orthorhombic CuNa₂Sb (space group No. 63), temperature: 600, doping: 19 by a constant relaxation time in r2SCAN -> Seebeck coefficient with 10¹⁹ electrons per cm³ at 600 K from the bands alone -329 μV/K, Seebeck coefficient with 10¹⁹ holes per cm³ at 600 K from the bands alone 414 μV/K
BaMg2Sb2 (space group P-3m1), temperature: 600, doping: 19 by a constant relaxation time in r2SCAN with spin-orbit coupling -> Seebeck coefficient with 10¹⁹ electrons per cm³ at 600 K from the bands alone -418 μV/K, Seebeck coefficient with 10¹⁹ holes per cm³ at 600 K from the bands alone 342 μV/K
Zn5TeSe4 (space group I-4m2), temperature: 600, bands: hse06, doping: 19 by Boltzmann transport at a constant relaxation time (r2SCAN's bands fitted to HSE06's, with spin-orbit coupling) -> Seebeck coefficient with 10¹⁹ electrons per cm³ at 600 K from the bands alone -148 μV/K, conductivity mass with 10¹⁹ electrons per cm³ at 600 K 0.16 mₑ, complexity factor with 10¹⁹ electrons per cm³ at 600 K 0.8, peak power factor with electrons at 600 K for 10 fs 3.9 μW/(cm K²), peak power factor with electrons at 600 K for 10 fs along the best axis 4.0 μW/(cm K²), ratio of the best axis's peak power factor with electrons at 600 K to the worst axis's at that doping 1.0
orthorhombic AuBiNa₂ (space group No. 63), temperature: 600, doping: 19 by a constant relaxation time in r2SCAN with spin-orbit coupling -> Seebeck coefficient with 10¹⁹ electrons per cm³ at 600 K from the bands alone -257 μV/K, Seebeck coefficient with 10¹⁹ holes per cm³ at 600 K from the bands alone 302 μV/K
orthorhombic AuBiK₂ (space group No. 63), temperature: 600, doping: 19 by a constant relaxation time in r2SCAN -> Seebeck coefficient with 10¹⁹ electrons per cm³ at 600 K from the bands alone -310 μV/K, Seebeck coefficient with 10¹⁹ holes per cm³ at 600 K from the bands alone 539 μV/K